Formula & Space group & Theory & Result \\
\hline
La3GaO & Pm-3m & a learned potential, harmonic, on a structure that the potential relaxed and DFT didn't & lowest optical phonon at Γ (negative if imaginary) by a learned potential 82 cm⁻¹; highest phonon at Γ without the LO shift by a learned potential 389 cm⁻¹; lowest phonon among the waves that double the cell (negative if imaginary) by a learned potential 25 cm⁻¹; most imaginary phonon (negative, or 0 if there is none) by a learned potential 0 cm⁻¹; top of the phonon spectrum by a learned potential 394 cm⁻¹; mean phonon frequency by a learned potential 150 cm⁻¹ \\
Ba3Sc(CO3)F7 & Cmcm & BSE on r2SCAN & linear dichroism of the C K edge 25.90 Mb; depth of the C K edge's first peak under the conduction band by the Bethe-Salpeter equation 5.3 eV \\